{"compound": "CsRb(NH2)2", "space_group": "Pm", "method": "HSE06", "theoretical VBM–CBM gap [eV]": 3.41}
{"compound": "MnPd3Te8", "space_group": "C2/m", "method": "HSE06", "theoretical VBM–CBM gap [eV]": 0.00}
{"compound": "RbScP2S7", "space_group": "C2, #5", "method": "r2SCAN+rVV10", "theoretical VBM–CBM gap [eV]": 2.31}
{"compound": "lithium strontium platinum germanide LiSr2Pt4Ge3", "space_group": "P-4m2, #115", "method": "r2SCAN", "theoretical VBM–CBM gap [eV]": 0.00}
{"compound": "C12H6Li2O4", "space_group": "P21/c, #14", "method": "HSE06", "theoretical VBM–CBM gap [eV]": 3.26}
{"compound": "Ag(O2)F", "space_group": "Cmcm", "method": "HSE06", "theoretical VBM–CBM gap [eV]": 2.31}
{"compound": "cobalt nickel copper germanide CoNiCuGe", "space_group": "F-43m, #216", "method": "HSE06", "theoretical VBM–CBM gap [eV]": 0.00}
{"compound": "potassium scandium ruthenium oxide K4Sc3RuO8", "space_group": "R-3m, #166", "method": "HSE06", "theoretical VBM–CBM gap [eV]": 2.19}
{"compound": "C12H11N5O6S", "space_group": "P-1, #2", "method": "HSE06", "theoretical VBM–CBM gap [eV]": 3.14}
{"compound": "BaGeP", "space_group": "P21/m, #11", "method": "HSE06", "theoretical VBM–CBM gap [eV]": 0.00}
{"compound": "AsO2", "space_group": "P21/m, #11", "method": "HSE06", "theoretical VBM–CBM gap [eV]": 4.96}
{"compound": "C11H11BrN2O2", "space_group": "P21, #4", "method": "HSE06", "theoretical VBM–CBM gap [eV]": 2.44}